Simulation summary

* LaNiF5 [C2/c, no. 15]: r2SCAN+U ΔE to next VB (same spin) 0.00 eV
* CuAsS2 [Pna2_1, no. 33]: r2SCAN mean atomic volume 21.2 Å^3/atom